Simulation summary

When ScIn3O6 (R3, rhombohedral) is calculated with DFT-PBEsol, the ε(0) is 14.7.
We ran DFT-PBEsol on Ca2PCl (R-3m) and found that its ε(0) is 14.1.
We ran DFT-PBEsol on Ra2SrBr6 (P-62m, hexagonal) (using the Ba2SrBr6 cell parameters) and found that its ε(0) is 9.1.
We ran DFT (r2SCAN) on Ca2SnF8 (C2/m, monoclinic) and found that its ε(0) is 7.1.
We ran DFT (r2SCAN) on CsNaSeF6 (P312) and found that its ε(0) is 12.2.
We ran DFT (r2SCAN) on Zr2TiPt3GeSi2 (Imm2, orthorhombic) and found that its ε(0) is 20.2.
When Cs2AgAs (Cmcm, orthorhombic) (biaxially strained by +1.5% in the (001) plane) is calculated with DFT-PBEsol (remark: doubtful), the ε(0) is 13.2.
When NaCu3S2 (P-3m1, trigonal) is calculated with DFT-PBEsol (remark: doubtful), the ε(0) is 14.1.
When Al2GeTe (I-42d, tetragonal) (sheared by +1.5% between the [100] and [001] axes) is calculated with DFT-PBEsol (remark: doubtful), the ε(0) is 14.2.
We ran r²SCAN+D3(BJ) on SrN3Cl (P2_1/m, monoclinic) and found that its ε(0) is 7.7.
We ran DFT-PBEsol on scandium niobate (C2/m, monoclinic) and found that its ε(0) is 22.2.
When Na2KPS4 (I-42m, tetragonal) is calculated with SG4, the ε(0) is 8.6.
We ran DFT-PBEsol on Ba2SnF8 (C2/m, monoclinic) and found that its ε(0) is 7.0.
When Ba3Sr3As2PBr3 (Cm, monoclinic) ((010) in-plane biaxial strain of +3.6%, no out-of-plane cell relaxation) is calculated with DFT-PBEsol, the ε(0) is 17.2.
We ran DFT-PBEsol on ZnGa4P4S (R3m, rhombohedral) (biaxially strained by +0.5% in the (11-20) plane) and found that its ε(0) is 12.2.
When K3Sc3TeSe5 (Cm, monoclinic) is calculated with DFT (r2SCAN), the ε(0) is 13.9.
When K2LaYO4 (P2/m, monoclinic) is calculated with DFT (r2SCAN), the ε(0) is 16.1.
We ran DFT-PBEsol on GaAl5PAs5 (P3m1, trigonal) (remark: doubtful) and found that its ε(0) is 11.9.
We ran DFT-PBEsol on Cs4Pt2S2TeSe (Cm, monoclinic) (remark: doubtful) and found that its ε(0) is 10.6.
We ran r²SCAN+D3(BJ) on KAl2BiO6 (R3) (at 8 GPa) (remark: doubtful) and found that its ε(0) is 11.9.
When Sr2ZnCdO2Se2 (Cm, monoclinic) (using the Sr2ZnCdO2Te2 cell parameters) is calculated with DFT (r2SCAN), the ε(0) is 14.2.
We ran DFT-PBEsol on wurtzite GaN (P63mc) and found that its ε(0) is 10.5. When it is measured, the static permittivity is 8.9 (300 K).
When Ca3AsClBr2 (P4/mmm) is calculated with DFT-PBEsol, the ε(0) is 11.5.
When Sr2AlO3H (I4mm) is calculated with DFT (r2SCAN), the ε(0) is 11.2.